compound; symmetry; system; theory; average volume per atom [Å3/atom]
TiVB2; P21/c, no. 14; periodic 2/2 multilayer; MACE-MPA-0 (machine-learned potential); 9.7